crystal, space group, functional, remark, highest Γ-point phonon frequency [cm⁻¹]
Ga4NP2Sb, P3m1, r2SCAN, without LO-TO splitting, 601
NaAg2AlF6, "Fm-3m, no. 225", PET-MAD-S 1.6 (machine-learned potential), without LO-TO splitting, 620